First-principles data

- one Ni atom filling a single Mo vacancy 5.0 Å beneath the Si-terminated (112) facet of tetragonal-phase MoSi2: rev-vdW-DF2 signed vertical distance of Ni above the clean slab's top atoms -5.10 angstrom, Ni offset from the lattice site 0.06 angstrom, nearest Ni–Si separation 2.55 angstrom, Bader charge on Ni -0.20 e, maximum host-atom displacement Δr_max 0.09 angstrom